{"compound": "AlSbO4", "space_group": "Cmmm, no. 65", "method": "r²SCAN", "bulk modulus B [GPa]": 226}
{"compound": "half-Heusler YPdSb", "space_group": "F-43m", "method": "r2SCAN+rVV10", "heat of formation [eV atom⁻¹]": -1.24}
{"compound": "Ca16PtSi7O32", "space_group": "P1, no. 1", "method": "r²SCAN", "net spin moment [μ_B/atom]": 0.00}
{"compound": "Nb3Te4S2", "space_group": "C2/m, no. 12", "method": "vdW-DF3-opt2", "mass density [g cm⁻³]": 6.53, "decomposition energy ΔE_d (compound minus competing phases) [meV/atom]": 47, "DOS(E_F) [per eV per atom]": 0.31}
{"compound": "Sc2Al", "space_group": "P63/mmc", "system": "(10-12) surface", "method": "r2SCAN+rVV10", "E_surf [J/m²]": 1.58}
{"compound": "MnPd2 (010) surface", "space_group": "Pnma, no. 62", "method": "RPA, on RPBE's structures", "H adsorption energy (RPA) [eV]": -0.32}
{"compound": "rock-salt ZrN", "system": "Y at infinite dilution", "method": "r²SCAN", "dissolution energy of yttrium [eV]": -2.65, "enthalpy of solution of Y at saturation [eV]": 0.22, "change in crystal volume on incorporating a single yttrium impurity [Å³]": 4.1}
{"compound": "SrZr5O11", "space_group": "P2_1/c, no. 14", "method": "r²SCAN", "modulus of elasticity in shear [GPa]": 46, "tensile modulus [GPa]": 119}
{"compound": "LiMg6InO8", "space_group": "P4/mmm, no. 123", "method": "r²SCAN", "volume per atom [Å³/atom]": 9.6}
{"compound": "Hf2MnCo5B2", "space_group": "P4/mbm, no. 127", "method": "r²SCAN", "heat of formation [eV atom⁻¹]": -0.48}
{"compound": "Ti3AgN", "space_group": "Pm-3m", "method": "r²SCAN", "volume per atom [Å³/atom]": 14.1}
{"compound": "Li2Mg3", "space_group": "R-3m, no. 166", "method": "r²SCAN", "mass density [g cm⁻³]": 1.36, "atomisation energy per atom [eV atom⁻¹]": 1.70, "DOS(E_F) [per eV per atom]": 0.346}
{"compound": "Y5Se2", "space_group": "C2/c, no. 15", "method": "LDA", "mass density [g cm⁻³]": 5.58, "decomposition energy ΔE_d (compound minus competing phases) [meV/atom]": 98, "DOS(E_F) [per eV per atom]": 1.04}
{"compound": "MgZr2Ga2 (100) surface", "space_group": "P4/mbm, no. 127", "method": "r²SCAN", "vacuum work function [eV]": 4.03}
{"compound": "pyrochlore Y2Ge2O7", "method": "r²SCAN", "bulk modulus B [GPa]": 216}
{"compound": "NaBiO2", "space_group": "C2/c, no. 15", "system": "neutral O vacancy, O-rich", "method": "r²SCAN", "formation enthalpy [eV]": 3.45}
{"compound": "Sc2GeN (10-10) surface", "space_group": "P6_3/mmc, no. 194", "method": "r²SCAN", "vacuum work function [eV]": 3.22}
{"compound": "ZnMnF6", "space_group": "R-3, no. 148", "method": "r2SCAN+U", "modulus of elasticity in shear [GPa]": 34, "tensile modulus [GPa]": 78}
{"compound": "Zn3BeTe4", "space_group": "P-43m", "method": "r²SCAN", "volume per atom [Å³/atom]": 27.0}
{"compound": "Ni3(AsO4)2 (111) surface", "space_group": "Cmce, no. 64", "method": "r2SCAN+U", "E_surf [J/m²]": 1.24}
{"compound": "D022 NbPd3", "method": "r2SCAN with the RPA's correction", "RPA-corrected average energy of a set of vacancies [eV]": 2.00}
{"compound": "ZrCo4Ga3", "space_group": "P4/mmm", "method": "r²SCAN", "average surface energy of the equilibrium crystal shape [J/m²]": 1.768, "flatness of the minimum-surface-energy crystal shape": 1, "degree of elongation of the equilibrium particle shape": 1.09, "sphericity of the equilibrium crystal shape": 0.93, "formation energy ΔE_f for a 5 nm crystallite [eV atom⁻¹]": -0.103}
{"compound": "Bi4Al7CrO18", "space_group": "P2, no. 3", "method": "r²SCAN", "volume per atom [Å³/atom]": 12.1}
{"compound": "Zr6FeSn2", "space_group": "P-62m, no. 189", "method": "r²SCAN", "degree of elongation of the equilibrium particle shape": 1.05, "flatness of the minimum-surface-energy crystal shape": 1, "fractional area of the dominant set of symmetry-equivalent faces on the Wulff polyhedron [%]": 36, "average surface energy of the equilibrium crystal shape [J/m²]": 1.618, "formation energy ΔE_f for a 5 nm crystallite [eV atom⁻¹]": -0.112, "sphericity of the equilibrium crystal shape": 0.97}